| formula | system | theory | smallest-magnitude principal value of the ¹⁷O hyperfine tensor [MHz] | oxygen-17 hyperfine interaction tensor eigenvalue with the middle absolute value [MHz] | largest-magnitude principal value of the ¹⁷O hyperfine tensor [MHz] | core spin-polarisation contribution to A_iso(¹⁷O) [MHz] |
|---|---|---|---|---|---|---|
| alpha-quartz silicon dioxide | pair made of a F dopant on an O site and a C dopant on a Si site, charge 0, spin 1/2, about C1 symmetry, nucleus: O with 1 C at 1.36 Å and 1 Si at 1.64 Å, 1.36 Å from the atom with the most spin | DFT-HSE06 | 3.29 | 4.29 | -47.7 | 12.3 |